DFT (r2SCAN) gives the Si-doped Σ27(115)[1$\bar{1}$0] STGB in fcc Cu (most stable site, one solute atom per 1.00 nm²) a closest Si-Cu separation at the solute atom of 2.39 angstrom, a q$_{Bader}$ of the Si solute of 0.13 e and a silicon solute atomic volume from Voronoi analysis of 11.2 Å^3.